Simulation summary

AM05 gives AgCuZnSiSe4 (I-4) an E_f of -0.4 eV atom⁻¹.
AM05 predicts that Cs2KRbSeS (I212121) (remark: doubtful: it includes the strain energy of another functional's geometry) has a mixing energy relative to Cs2KRbS2 and Cs2KRbSe2 in the P-4m2 structure of 2.061 meV per atom.
vdW-DF2 predicts that orthorhombic Cu2GeSe3 has an E_f of -0.3 eV atom⁻¹. When it is measured, the formation enthalpy is -174.5 kJ/mol (298 K, EMF).
r2SCAN gives intermetallic WCo2Ni (P4/mmm) a volume per atom of 11 A^3/atom.